Within DFT-r2SCAN, SrCu2SbAs (space group P4/nmm) is found to have an average interband ε₂ between 800 and 2500 nm of 22.

HfPt7Si2 (space group I4/mmm) was studied in DFT-r2SCAN, where its average interband ε₂ between 800 and 2500 nm equals 23.

La3Ga2Si2 (space group C2/m) was studied in DFT-r2SCAN, where its average interband ε₂ between 800 and 2500 nm equals 30.

SrMg2InSi (space group I4mm) was studied in DFT-r2SCAN, where its average interband ε₂ between 800 and 2500 nm equals 9.5.

Within DFT-r2SCAN, SrAu10Bi (space group Pmmm) is found to have an average interband ε₂ between 800 and 2500 nm of 43.

Within DFT-r2SCAN, Hf2Pd2Ge (space group P4/mbm) is found to have an average interband ε₂ between 800 and 2500 nm of 35.

Within DFT-r2SCAN, Ti2Rh3Ga (space group P-3m1) is found to have an average interband ε₂ between 800 and 2500 nm of 27.

TiNbCu2Si4 (space group P4mm) was studied in DFT-r2SCAN, where its average interband ε₂ between 800 and 2500 nm equals 27.